AlN, substitutional zirconium impurity at the aluminum site next to a substitutional boron impurity at the aluminum site, defect charge 0, electron spin 1/2, point symmetry ~C1; HSE06; sum of Al atomic spin populations: 0.18 electrons; sum of B atomic spin populations: 0.02 electrons; sum of N atomic spin populations: 0.23 electrons; sum of Zr atomic spin populations: 0.57 electrons